First-principles data

When monoclinic Pb$_{3}$Hf$_{2}$O$_{9}$F$_{2}$ (No. 15) is calculated with r2SCAN+rVV10, the G-modulus is 50 GPa and the Young's modulus E is 129 GPa. When cubic Bi$_{2}$Zn$_{3}$O$_{6}$ (No. 217) is calculated with hybrid DFT (HSE06), the ΔE$_{f}$ is -1.3 eV per atom. We ran DFT (r2SCAN) on orthorhombic LuSe$_{2}$ (No. 71) and found that its energy width ΔE of the transparent range above the lowest plasmon resonance is 0.00 eV, its photon-energy span of the hyperbolic band is 2.19 eV, its C* is 19, its L* value is 71, its color coordinate a* is -5 and its CIELAB b* is 19. When tetragonal BeAl$_{2}$Se$_{4}$ (No. 82) is calculated with r2SCAN+rVV10, the ΔE$_{f}$ is -1.0 eV per atom. As measured, Cu(IO3)2 (phase not stated) has a formation enthalpy of -388 kJ/mol (298.15 K). We ran r2SCAN+U on monoclinic Cu(IO$_{3}$)$_{2}$ (cupric iodate) (No. 4) and found that its ΔE$_{f}$ is -0.5 eV per atom. When the (10-10) surface of 2H-CuAlO2 (P63/mmc) is calculated with DFT (r2SCAN), the surface energy per unit area is 1.1 J/m2. We ran DFT (r2SCAN) on BeAl4 (I4/m) and found that its ΔE$_{f}$ is 0.1 eV per atom. We ran HSE06+D3 on AgZn2AlSe4 (I-4) and found that its computed band-gap energy is 2.2 eV.